Computed values

As measured, HfS2 (hexagonal, P-3m1) has a density of 6.03 g/cm³ (theoretical density). According to HSE06+D3, rhombohedral HfS₂ in #166 has a lattice constant a of 3.618 angstrom, a c-axis lattice parameter of 18.42 angstrom, a density of 5.790 g/cc, a mean nearest-neighbour (NN) spacing of 2.532 angstrom and an average interlayer spacing of 6.139 angstrom. According to AM05, a (0001) slab of Li₂NiO₂ (thickness of about 10 Å, with substitution of the outermost Li by Na) has a calculated energy band gap of 0.00 eV. In experiments on BiVO4 (pucherite, Pbcn), the density is 6.69 g/cm³. At the r²SCAN level, monoclinic BiVO₄ in #5 shows a lattice constant a of 7.733 angstrom, a length of lattice vector b of 5.484 angstrom, a c-axis lattice parameter of 5.263 angstrom, a density of 5.803 g/cc, a mean nearest-neighbour (NN) spacing of 1.781 angstrom and an interaxial angle β in the conventional cell of 123.8 °. At the GGA-PBEsol level, a neutral S vacancy in BaZnS2O8 in P-3 (36-atom cell) shows a cell spin magnetic moment of 6 μB and a max. atomic spin moment m_s of 1.372 μB. At the PET-OMat-S (machine-learned potential) level, rhombohedral BeCd₂ZnS₄ in #160 shows an elastic stiffness coefficient c44 of 20.97 GPa, a polycrystalline Poisson's ratio ν (Hill average) of 0.334, a longitudinal wave velocity of the polycrystalline aggregate of 4.732 km/s, a polycrystalline shear wave velocity of 2.361 km/s and a Debye characteristic temperature from elastic data of 283.3 K. According to r²SCAN+SOC, a zirconium-on-hafnium substitution in tetragonal HfTiGe in #129 (1 out of 8) has a substitution energy of -0.22 eV. At the optPBE-vdW level, a (110) slab of Y₅RuCu₄ (thickness of about 7 Å, with substitution of the outermost Cu by Ag) shows a vacuum work function of 3.72 eV. At the N12 level, neutral gallium on the lanthanum site in tetragonal LaZr₂Ga₂ in #139 (25 atoms/cell) shows an electronic density of states near the Fermi level (within about 0.4 eV) of 1.158 states/eV per atom. At the r²SCAN level, tetragonal NiRh₃Ag₂Cu₆ in #107 shows a magnetic moment of 0.27 Bohr magnetons per atom. At the GGA-PBEsol level, the (0 1 0) surface of orthorhombic Y₂S₃ in #62 (slab thickness = 3.8 Å) shows a conduction band minimum below the vacuum level of 3.78 eV. At the N12 level, the (112̄0) surface of trigonal ordered Hg₀.₂₅Zn₀.₇₅Se in #156 (slab thickness = 8.1 Å) shows an ionization potential (IP) of 5.48 eV. At the HSE level, the (1 0 0) surface of tetragonal Tl₂CdGeS₄ in #121 (slab thickness = 7.7 Å) shows a conduction band minimum below the vacuum level of 4.63 eV.